First-principles data

1. gaseous TeO2F2, name: difluorodioxotellurium: binary-encounter-Bethe (BEB) theory on G0W0 levels//ωB97X-D3(BJ) (remark: this method missed its lab check) maximum total electron-impact ionization cross section 8.66 Å²
2. ferroelectric LiTaO3, point defect Pt_Li: DD-RSH-CAM (remark: spin-orbit coupling matters here, and is left out; less sure for a partly filled d or f shell; a charge may not be stable; the carriers may be the host's own) (5+/4+) level relative to the valence band maximum 1.22 eV, (5+/4+) level's depth below the conduction band minimum 5.33 eV, (4+/3+) level relative to the valence band maximum 1.32 eV, (4+/3+) level's depth below the conduction band minimum 5.22 eV